Q: What does PBE+D3(BJ) give for molybdenum rhenium telluride (MoReTe4) [#187]?
A: The D(E) averaged from about 0.2 eV below to about 0.2 eV above EF is 0.564 states/eV per atom, the spin polarization near the Fermi level is 24.34 % and the largest local spin magnetic moment μ_spin is 0.491 μ_B.